First-principles data

Task: estimate the r2SCAN result for interstitial H near the interface of SiO2 on Si0.75Ge0.25(110) strained to Si (0.1 Å into the Si0.75Ge0.25 from interface 2, bonded to 1 O at charge +1, bonded to 1 Si at charge -1) (remark: one site in one model; a metastable level in HSE06; its depth differs with its charge; the same calculation in HSE06 missed its lab check).
Answer: +1/0 trap level above the Si₀.₇₅Ge₀.₂₅ valence band edge 0.46 eV

Q: What does HSE06 give for a Si dangling bond (backed by one Ge, one O and one Si) with As in place of the Si near the interface of HfO2/SiO2 on Si0.75Ge0.25(001) strained to Si (0.6 Å into the Si0.75Ge0.25 from interface 1, the upper (001) face of Si0.75Ge0.25 against SiO2) (remark: one site in one model; one charge is only metastable; this method missed its lab check)?
A: The 0/-1 trap level above the Si₀.₇₅Ge₀.₂₅ valence band edge is 1.28 eV, the 0/-2 trap level above the Si₀.₇₅Ge₀.₂₅ valence band edge is 1.13 eV and the -1/-2 trap level above the Si₀.₇₅Ge₀.₂₅ valence band edge is 0.97 eV.

Q: What does HISS give for a vacant Si site near the interface between a pseudomorphic Si₀.₇₅Ge₀.₂₅ layer and its Si(001) substrate (0.7 Å into the Si from interface 1, at a site bonded to 4 Si) (remark: one site in one model; a nearby site is lower; a lower state of another sort isn't counted; the same calculation in HSE06 missed its lab check)?
A: The +1/0 trap level above the Si₀.₇₅Ge₀.₂₅ valence band edge is 0.20 eV, the 0/-1 trap level above the Si₀.₇₅Ge₀.₂₅ valence band edge is 0.60 eV and the -1/-2 trap level above the Si₀.₇₅Ge₀.₂₅ valence band edge is 0.85 eV.